Simulation summary

## BaAl<sub>2</sub>S<sub>4</sub> (barium aluminum sulfide), slab model of the (100) surface, about 8 Å thick (on the ordered crystal's own axes), with Te for the outermost S
DFT (r2SCAN) results
E<sub>vac</sub> − E<sub>CBM</sub>: 3.13 eV